Computed values

Crystal & Space group & System & Functional & Result \\
\hline
AgCoY$_2$ & P4/mmm & point defect Ni$_{\mathrm{Co}}$, 1-in-8 replacement & PBEsol+DMFT & largest lasting moment of a d shell in the paramagnet 0.495 μB; largest instantaneous moment of a d shell 1.494 μB \\
Fe$_3$PtZr$_8$ & C222 & - & PBEsol+DMFT & largest lasting moment of a d shell in the paramagnet 0.367 μB; largest instantaneous moment of a d shell 1.795 μB; mass enhancement of the quasiparticles 1.148 \\
ordered VPtS$_{0.5}$Se$_{3.5}$ & Pm & neutral point defect Va$_{\mathrm{Se}}$ (site 1 of 7), 24-atom supercell & PBEsol+DMFT & largest lasting moment of a d shell in the paramagnet 1.033 μB; largest instantaneous moment of a d shell 1.990 μB \\
L12 Fe3Ga & Pm-3m & Mn substituting for Fe, 1 in 24 & PBEsol+DMFT & largest lasting moment of a d shell in the paramagnet 2.584 μB; largest instantaneous moment of a d shell 3.014 μB \\